DFT results

We ran r2SCAN+rVV10 on ZrNbNiP(010) surface in #11 (5.3 Å thin film) and found that its DOS within ~0.2 eV of EF is 0.930 states/eV per atom.
When AgAl3 in #129 is calculated with HSE06, the DOS within ~0.2 eV of EF is 0.264 states/eV per atom.
When La2PdNiCu in #11 is calculated with HSEsol, the DOS within ~0.2 eV of EF is 0.521 states/eV per atom.
We ran PBEsol on the (010) surface of IrCo5 in Cm (5.1 Å film) and found that its DOS within ~0.2 eV of EF is 1.247 states/eV per atom, its spin polarization near EF is -54.19 % and its maximum local spin moment is 1.960 Bohr magnetons.
When the (110) surface of CrIr2Zn in P4/mmm (9.6 Å film) is calculated with r2SCAN, the DOS within ~0.2 eV of EF is 0.667 states/eV per atom.
We ran r2SCAN on HoCuAs2 in #129 and found that its DOS within ~0.2 eV of EF is 0.301 states/eV per atom, its spin polarization near EF is -25.35 % and its maximum local spin moment is 3.832 Bohr magnetons.
When WAu(110) surface in #221 (13.6 Å thin film) is calculated with PBEsol, the DOS within ~0.2 eV of EF is 1.039 states/eV per atom.
When the (11-20) surface of BaPd2Ga in R-3m (6.6 Å film) is calculated with PBEsol, the DOS within ~0.2 eV of EF is 0.468 states/eV per atom.
When Pd2Ni2Zn3(10-11) surface in #166 (3.5 Å thin film) is calculated with HSEsol, the DOS within ~0.2 eV of EF is 0.233 states/eV per atom.
When the (110) surface of AuPb3 in I-42m (8.5 Å film) is calculated with HSE06 (remark: doubtful), the DOS within ~0.2 eV of EF is 0.498 states/eV per atom.
When W2RuNi(100) surface in #139 (3.8 Å thin film) is calculated with r2SCAN+rVV10, the DOS within ~0.2 eV of EF is 1.037 states/eV per atom.
When TaNbMoP3 in #8 is calculated with HSE03+SOC, the DOS within ~0.2 eV of EF is 0.336 states/eV per atom.
When Rh3Ni2CuAl6(001) surface in #12 (12.4 Å thin film) is calculated with r2SCAN+rVV10, the DOS within ~0.2 eV of EF is 0.445 states/eV per atom.
When YZr3C2S2 in #156 is calculated with r2SCAN, the DOS within ~0.2 eV of EF is 0.354 states/eV per atom.
We ran r2SCAN on Sc6BiSe3(100) surface in #11 (10.0 Å thin film) and found that its DOS within ~0.2 eV of EF is 0.732 states/eV per atom.
We ran HSE06 on a (101) film of Sc5Cu4Al (about 13 Å thick ({510} on the underlying cubic axes), with Pd for the outermost Cu) and found that its DOS within ~0.2 eV of EF is 0.449 states/eV per atom, its spin polarization near EF is 5.99 % and its maximum local spin moment is 0.293 Bohr magnetons.